Calculated properties

We ran DFT (r2SCAN) on the V_Ti–Ar complex in titanium trialuminide (I4/mmm) (Ar at a site neighboring 12 Al) (remark: rough, from a coarse k-mesh) and found that its relaxation volume ΔV_rel is 16.3 Å3.
We ran DD-r²SCAN on the As–Sn complex (AsSi–SnSi) in α-quartz silica (lowest-energy configuration for each charge state) (remark: not checked against measurements) and found that its relaxation volume in charge state +1 with the Fermi level at the valence band maximum is 6.8 Å3, its relaxation volume ΔV_rel of the +1 charge state, Fermi energy at the conduction band edge is 27.4 Å3, its strain derivative of the defect formation energy, dE_f/dε, for biaxial tension in the (001) plane, q = +1, E_F at the VBM is -20 meV/%, its rate of change of the formation energy with uniaxial-stress tensile strain along [100], q = +1, Fermi energy at the valence band edge, lowest value over orientations is -38 meV/% and its maximum strain derivative of the defect formation energy over orientations, uniaxial tension along [100], charge state +1, Fermi level at the VBM is 39 meV/%.
When N on O's site next to Y on Ge's site in α-quartz GeO2 (P3121) (in its lowest form at each charge) is calculated with hybrid DFT (HSE06) (remark: the pair may not be bound; energies and stresses disagree on it; not checked against measurements), the relaxation volume in charge state -2 with the Fermi level at the valence band maximum is 11.3 Å3 and the relaxation volume ΔV_rel of the -2 charge state, Fermi energy at the conduction band edge is -6.7 Å3.
We ran DFT (r2SCAN) on the Mg–Y complex (MgTi–YTi) in anatase titanium dioxide (lowest-energy configuration for each charge state) (remark: the pair may not be bound; not checked against measurements) and found that its relaxation volume in charge state -3 with the Fermi level at the valence band maximum is 19.1 Å3, its relaxation volume ΔV_rel of the -3 charge state, Fermi energy at the conduction band edge is 20.8 Å3, its strain derivative of the defect formation energy, dE_f/dε, for biaxial tension in the (001) plane, q = -3, E_F at the VBM is -368 meV/%, its rate of change of the formation energy with uniaxial-stress tensile strain along [100], q = -3, Fermi energy at the valence band edge, lowest value over orientations is -158 meV/% and its maximum strain derivative of the defect formation energy over orientations, uniaxial tension along [100], charge state -3, Fermi level at the VBM is -140 meV/%.
When the N–vacancy complex (N(i)–V(Mo)) in Al5Mo (R-3c) is calculated with DFT (r2SCAN) (remark: probably only metastable against splitting into two defects), the Ω_rel (supercell size: 192 sites) is 4.2 Å3, the separation between the defect atom and its nearest Al neighbour is 1.94 Å and the N defect to vacant-site-center distance is 1.93 Å.
When the V_N–H complex in Ta5N6 (P63/mcm) (H at a site neighboring 4 Ta) is calculated with DFT (r2SCAN) (remark: the real crystal is probably full of vacancies, unlike this ideal one; rough, from a coarse k-mesh), the relaxation volume ΔV_rel is -0.3 Å3.
We ran DFT (r2SCAN) on As on Ga's site next to Te on As's site in zinc-blende GaAs (F-43m) (in its lowest form at each charge) and found that its relaxation volume in charge state +1 with the Fermi level at the valence band maximum is 17.1 Å3, its relaxation volume ΔV_rel of the +1 charge state, Fermi energy at the conduction band edge is 34.9 Å3, its strain derivative of the defect formation energy, dE_f/dε, for biaxial tension in the (001) plane, q = +1, E_F at the VBM is -89 meV/%, its rate of change of the formation energy with uniaxial-stress tensile strain along [110], q = +1, Fermi energy at the valence band edge, lowest value over orientations is -59 meV/% and its maximum strain derivative of the defect formation energy over orientations, uniaxial tension along [110], charge state +1, Fermi level at the VBM is -29 meV/%.
We ran DD-r²SCAN on the Nb–Sr complex (NbZr–SrZr) in m-zirconia (lowest-energy configuration for each charge state) (remark: not checked against measurements) and found that its relaxation volume in charge state -1 with the Fermi level at the valence band maximum is 9.3 Å3, its relaxation volume ΔV_rel of the -1 charge state, Fermi energy at the conduction band edge is 9.0 Å3, its strain derivative of the defect formation energy, dE_f/dε, for biaxial tension in the (001) plane, q = -1, E_F at the VBM is -182 meV/% and its formation energy change per unit tensile strain under [100] uniaxial stress, q = -1, E_F at the valence band maximum is -86 meV/%.
When the Mg–Sc complex (MgHf–ScHf) in HZO (Pc) (ordered alloy, ground-state structure in each charge state) is calculated with DFT (r2SCAN) (remark: the pair may not be bound; not checked against measurements), the relaxation volume in charge state -3 with the Fermi level at the valence band maximum is 4.4 Å3, the relaxation volume ΔV_rel of the -3 charge state, Fermi energy at the conduction band edge is -1.8 Å3, the strain derivative of the defect formation energy, dE_f/dε, for biaxial tension in the (001) plane, q = -3, E_F at the VBM is -35 meV/% and the formation energy change per unit tensile strain under [100] uniaxial stress, q = -3, E_F at the valence band maximum is 48 meV/%.
When an interstitial Ag atom (Ag(i)) in hafnon (hafnium silicate) (lowest-energy state along the hop path) is calculated with DFT (PBEsol) (remark: a rival form or path lies close; not checked against measurements), the V_rel (q = 0) is 13.0 Å3.
We ran hybrid DFT (HSE06) on the Al–F complex (AlMg–FO) in magnesium oxide (Fm-3m) (lowest-energy configuration for each charge state) (remark: not checked against measurements) and found that its V_rel (q = 0) is 10.2 Å3, its minimum dE_f/dε over defect orientations for biaxial tensile strain in the (001) plane, charge state 0 is -191 meV/%, its (dE_f/dε_∥)_max over orientations, (001) biaxial strain, tension positive, q = 0 is -52 meV/%, its strain sensitivity of the defect formation energy under [110] uniaxial tensile stress, signed minimum over orientations (q = 0) is -113 meV/% and its highest slope of formation energy vs. tensile strain among defect orientations, uniaxial stress along [110], charge 0 is -21 meV/%.
We ran DFT (PBEsol) on an interstitial Zn atom (Zn(i)) in wurtzite beryllium oxide (lowest-energy state along the hop path) (remark: a rival form or path lies close; not checked against measurements) and found that its V_rel (q = 0) is 20.8 Å3.
We ran DFT (r2SCAN) on B migration by the interstitial mechanism in IrO2 (P42/mnm) (at the highest saddle for diffusion along [001], B next to 4 O) (remark: rough, from a coarse k-mesh) and found that its relaxation volume ΔV_rel is 9.0 Å3.
When Cl on O's site next to Ga on Al's site in alpha-Al2O3 (R-3c) (in its lowest form at each charge) is calculated with DFT (r2SCAN) (remark: not checked against measurements), the relaxation volume in charge state +2 with the Fermi level at the valence band maximum is 16.6 Å3 and the relaxation volume ΔV_rel of the +2 charge state, Fermi energy at the conduction band edge is 32.5 Å3.
When a S substitutional (SGe) in diamond-cubic germanium (lowest-energy configuration for each charge state) is calculated with DFT (r2SCAN), the relaxation volume in charge state +1 with the Fermi level at the valence band maximum is 6.4 Å3, the relaxation volume ΔV_rel of the +1 charge state, Fermi energy at the conduction band edge is 13.8 Å3, the strain derivative of the defect formation energy, dE_f/dε, for biaxial tension in the (001) plane, q = +1, E_F at the VBM is -37 meV/% and the formation energy change per unit tensile strain under [110] uniaxial stress, q = +1, E_F at the valence band maximum is -18 meV/%.
When an interstitial S atom (S(i)) in tungsten carbide (P-6m2) (alternative low-energy site, S kicks out a host C atom and occupies its site, coordinated by 6 W and 9 C, 0.05 Å from the nearest ideal C position, with host C displaced off-lattice) is calculated with DFT (r2SCAN) (remark: rough, from a coarse k-mesh), the relaxation volume ΔV_rel is 16.5 Å3.
When interstitial Ar in cubic BAs (F-43m) (in the lowest form on its migration path) is calculated with DFT (PBEsol) (remark: not checked against measurements), the V_rel (q = 0) is 25.0 Å3.
When a Ge-for-Zn substitution (GeZn) in zinc telluride (F-43m) (lowest-energy configuration for each charge state) is calculated with DFT (r2SCAN) (remark: not checked against measurements), the V_rel (q = 0) is 17.6 Å3, the formation energy sensitivity to equibiaxial tensile strain in the (001) plane for the defect with charge 0, ∂E_form/∂ε is -50 meV/% and the dE_f/dε (uniaxial stress ∥ [110], tensile ε > 0, q = 0) is -25 meV/%.
We ran DFT (PBEsol) on an interstitial Au atom (Au(i)) in wurtzite zinc oxide (lowest-energy state along the hop path) (remark: a rival form or path lies close; not checked against measurements) and found that its relaxation volume in charge state +1 with the Fermi level at the valence band maximum is 22.0 Å3 and its relaxation volume ΔV_rel of the +1 charge state, Fermi energy at the conduction band edge is 23.6 Å3.
We ran DFT (r2SCAN) on the La–Ta complex (LaHf–TaHf) in hafnium oxide (Pca21) (lowest-energy configuration for each charge state) (remark: not checked against measurements) and found that its relaxation volume in charge state -1 with the Fermi level at the valence band maximum is 13.3 Å3 and its relaxation volume ΔV_rel of the -1 charge state, Fermi energy at the conduction band edge is 11.5 Å3.
When Zn on Al's site in rhombohedral LaAlO3 (R-3c) (in its lowest form at each charge) is calculated with hybrid DFT (HSE06) (remark: rough, as the host's stress is far from linear; not checked against measurements), the relaxation volume in charge state -1 with the Fermi level at the valence band maximum is 9.7 Å3, the relaxation volume ΔV_rel of the -1 charge state, Fermi energy at the conduction band edge is 11.2 Å3, the strain derivative of the defect formation energy, dE_f/dε, for biaxial tension in the (001) plane, q = -1, E_F at the VBM is -205 meV/% and the formation energy change per unit tensile strain under [100] uniaxial stress, q = -1, E_F at the valence band maximum is -45 meV/%.
We ran hybrid DFT (HSE06) on a Zr substitutional (ZrC) in cubic diamond (carbon) (lowest-energy configuration for each charge state) and found that its relaxation volume in charge state +1 with the Fermi level at the valence band maximum is 15.6 Å3, its relaxation volume ΔV_rel of the +1 charge state, Fermi energy at the conduction band edge is 16.4 Å3, its (dE_f/dε_∥)_min over orientations, (001) biaxial strain, tension positive, q = +1, E_F = E_VBM is -827 meV/%, its maximum dE_f/dε over defect orientations for biaxial tensile strain in the (001) plane, q = +1, E_F at the VBM is -795 meV/%, its rate of change of the formation energy with uniaxial-stress tensile strain along [110], q = +1, Fermi energy at the valence band edge, lowest value over orientations is -574 meV/% and its maximum strain derivative of the defect formation energy over orientations, uniaxial tension along [110], charge state +1, Fermi level at the VBM is -245 meV/%.
We ran DFT (r2SCAN) on Cl at a vacancy of Al near Al on Zr's site in ZrAl (Cmcm) (remark: may depend on the cell's size) and found that its Ω_rel (supercell size: 192 sites) is -5.2 Å3 and its separation between the defect atom and its nearest Zr neighbour is 2.47 Å.
We ran hybrid DFT (HSE06) on Nb on Ga's site in zinc-blende GaP (F-43m) (in its lowest form at each charge) (remark: not checked against measurements) and found that its V_rel (q = 0) is 7.5 Å3, its formation energy sensitivity to equibiaxial tensile strain in the (001) plane for the defect with charge 0, ∂E_form/∂ε is -47 meV/% and its dE_f/dε (uniaxial stress ∥ [110], tensile ε > 0, q = 0) is -23 meV/%.